DFT results

4H-SiC, Sc_Si-Va_C, 4H polytype, charge -2, spin 1/2, on the hexagonal site of C and the quasi-cubic site of Si, about Cs symmetry, nucleus: Si with 3 C at 1.91 to 1.92 Å, 2.67 Å from the atom with the most spin by HSE06 hybrid DFT (remark: the isotropic part lacks core polarization) => smallest-magnitude principal value of the ²⁹Si hyperfine tensor 24.8 MHz, middle principal silicon-29 HFC value by magnitude 25.4 MHz, ²⁹Si A-tensor eigenvalue of greatest magnitude 28.1 MHz
diamond cubic Si (space group Fd-3m), Bi on Si's site, charge 0, spin 1/2, about Td symmetry, nucleus: Si with 4 Si at 2.36 Å, 5.91 Å from the atom with the most spin, mean of 24 alike by HSE06 hybrid DFT (remark: the cell is far too small for this state; rough, as it's sensitive to the k-mesh; the isotropic part lacks core polarization) => smallest-magnitude principal value of the ²⁹Si hyperfine tensor -6.53 MHz, middle principal silicon-29 HFC value by magnitude -6.79 MHz, ²⁹Si A-tensor eigenvalue of greatest magnitude -7.06 MHz
alpha-quartz SiO2 (space group P3_221), Ge_Si-Mg_Si, charge -1, spin 1/2, about C1 symmetry, nucleus: Si with 4 O at 1.61 to 1.62 Å, 5.78 Å from the atom with the most spin by HSE06 hybrid DFT (remark: HSE06, which gave the structure, may spread the hole too far; the isotropic part lacks core polarization) => smallest-magnitude principal value of the ²⁹Si hyperfine tensor 0.63 MHz, middle principal silicon-29 HFC value by magnitude 1.23 MHz, ²⁹Si A-tensor eigenvalue of greatest magnitude 1.31 MHz